Computed values

Task: estimate the GGA-PBEsol result for neutral V$_\text{Pb}$ (site 1 of 4) in Pb$_{7}$SeTe$_{6}$ in #2 (28-site supercell, all Δμ = 0 relative to the elemental phases) (remark: doubtful).
Answer: formation energy E$_{f}$ 1.81 eV

Task: estimate the r²SCAN result for Br$_\text{Te}$ in kesterite-type Cu$_{2}$ZnGeTe$_{4}$ (on 1 of 16 sublattice sites).
Answer: substitutional energy 0.04 eV

Task: estimate the r²SCAN+rVV10 result for a (100)-oriented surface of zinc cadmium telluride Zn$_{2}$CdTe$_{3}$ in #36 (6.6 Å thick film).
Answer: electron affinity χ 3.40 eV

Task: estimate the r²SCAN result for La2Pt2Si3Ge in Amm2.
Answer: average bond length from Ge to its 3 closest atoms 2.510 Å

Q: What does HSE06+D3(BJ) give for Si₂Sb₂TeS₅ in P1 (remark: doubtful: it includes the strain energy of another functional's geometry)?
A: The energy of mixing ΔE$_{mix}$ (reference states: SiSbTe$_{3}$ and SiSbS$_{3}$, both in space group R$\bar{3}$) is 5.864 meV atom⁻¹.

Task: estimate the r²SCAN result for MgTiIrAl intermetallic in #216.
Answer: theoretical largest energy gap near the Fermi level 1.109 eV and theoretical gap between the highest occupied and lowest unoccupied levels 1.109 eV

Task: estimate the HSE result for a slab model of the (11$\bar{2}$0) surface of Ca$_{2}$SF$_{2}$ (thickness t ≈ 10 Å (ordered-cell indices), Sr substitution at the outermost Ca sites).
Answer: theoretical band gap E$_{g}$ 3.57 eV

Q: What does r²SCAN+rVV10 give for a (10$\bar{1}$0)-oriented surface of Sc$_{4}$CoPd$_{2}$Zn intermetallic in #166 (6.6 Å thick film)?
A: The surface energy per unit area is 1.76 J m⁻².